First-principles data

Task: estimate the r²SCAN+U result for Ni2ScSbO6 (space group R3, No. 146).
Answer: vib. free energy (50 K) 69 meV per atom, vib. free energy (100 K) 68 meV per atom, vib. free energy (200 K) 61 meV per atom, vib. free energy (298 K) 48 meV per atom, vib. free energy (600 K) -31 meV per atom and vib. free energy (1000 K) -190 meV per atom

Task: estimate the r2SCAN result for Ba3Sc2O5Se (space group P4/mmm, No. 123).
Answer: shortest Sc–O bond length 1.98 Å, shortest Ba–O bond length 2.70 Å and shortest Ba–Se bond length 3.46 Å

Q: What does r²SCAN+rVV10 give for K2ZnBr4 (space group P2_1, No. 4)?
A: The average on-site force constant of K is 26 N/m, the average on-site force constant of Zn is 115 N/m and the average on-site force constant of Br is 56 N/m.

Task: estimate the r²SCAN+rVV10 result for C2H3O3PPb (space group R-3).
Answer: average phonon frequency of the Pb atoms 81 cm⁻¹, average phonon frequency of the H atoms 1584 cm⁻¹, average phonon frequency of the C atoms 727 cm⁻¹, average phonon frequency of the P atoms 604 cm⁻¹ and average phonon frequency of the O atoms 466 cm⁻¹

Task: estimate the r²SCAN+SOC result for In7GaP8 (space group F-43m, No. 216) (remark: The undoped crystal's own electrons and holes change the coefficient by 10 μV/K or more up to 10¹⁸ per cm³ at 900 K, and the second set's often at heavier doping and lower temperature too. Those values hang on the gap, and on giving electrons and holes the same relaxation time. r2SCAN usually makes a gap too narrow. HSE06 gives these bands a gap of 1.42 eV).
Answer: intrinsic charge-carrier density (ni, 600 K) 7.4e+14 cm^-3 and intrinsic charge-carrier density (ni, 900 K) 4.1e+16 cm^-3

Task: estimate the r²SCAN+U result for Ni2FeTaO6 (space group R3).
Answer: O c-axis RMS displacement at 298 K 0.074 Å and rms displacement of O perpendicular to c at 298 K 0.070 Å

Q: What does r2SCAN give for NaCaSiO3(OH) (space group P21) (at 300 K)?
A: The 3rd-order/2nd-order force ratio in percent for thermal displacements with classical statistics is 16, the 100 × τ_4ph⁻¹/τ_total⁻¹ for heat-carrying modes is 24 and the tunnelling contribution as a percentage of thermal conductivity is 20.

Q: What does r2SCAN give for FeAu (space group P4/mmm, No. 123)?
A: The average phonon frequency of the Fe atoms is 162 cm⁻¹ and the average phonon frequency of the Au atoms is 98 cm⁻¹.

Task: estimate the r²SCAN+SOC result for hole carriers in double perovskite Ba2CaWO6 (space group Fm-3m, No. 225).
Answer: Seebeck coefficient at 300 K and a carrier concentration of 1e+18 cm⁻³ 762 uV/K, Seebeck coefficient at 300 K and a carrier concentration of 1e+19 cm⁻³ 564 uV/K, Seebeck coefficient at 300 K and a carrier concentration of 1e+20 cm⁻³ 367 uV/K and Seebeck coefficient at 300 K and a carrier concentration of 1e+21 cm⁻³ 178 uV/K

Q: What does HSE06+SOC give for CB electrons in HgCd3Te4 (space group I-42m, No. 121)?
A: The Seebeck coefficient at 900 K and a carrier concentration of 1e+18 cm⁻³ is -320 uV/K and the Seebeck coefficient at 900 K and a carrier concentration of 1e+19 cm⁻³ is -149 uV/K.

Q: What does r2SCAN give for NdCoAl4 (space group Pmma, No. 51)?
A: The ħω_max is 57 meV.

Task: estimate the r²SCAN+U result for CaMn2SnO6 (space group R3).
Answer: average on-site force constant of Ca 144 N/m, average on-site force constant of Mn 283 N/m, average on-site force constant of Sn 400 N/m and average on-site force constant of O 187 N/m

Q: What does HSE06+SOC give for CB electrons in Mg5Te4S (space group I-4m2, No. 119)?
A: The Seebeck coefficient at 600 K and a carrier concentration of 1e+18 cm⁻³ is -406 uV/K, the Seebeck coefficient at 600 K and a carrier concentration of 1e+19 cm⁻³ is -216 uV/K and the Seebeck coefficient at 600 K and a carrier concentration of 1e+20 cm⁻³ is -74 uV/K.

Task: estimate the r2SCAN result for RbAuO (space group I4/mmm) (at 300 K).
Answer: lattice component of thermal conductivity (κl) 1.6 W m-1 K-1, phonon thermal conductivity of the isotopically pure crystal 1.6 W m-1 K-1, lattice thermal conductivity at a crystallite size of 100 nm 1.2 W m-1 K-1, phonon thermal diffusivity Dph 1.1 mm²/s, isochoric heat capacity Cv 1.53 MJ/(m³ K) and anharmonic phonon linewidth as a percentage of phonon frequency (weighted by heat capacity) 2.7

Task: estimate the r2SCAN result for Lu(SeO3)F (space group P2_1/c, No. 14).
Answer: maximum polar LO phonon wavenumber 872 cm⁻¹

Task: estimate the HSE06+SOC result for PtP2S6 (space group C2, No. 5).
Answer: S (undoped, 900 K) -116 uV/K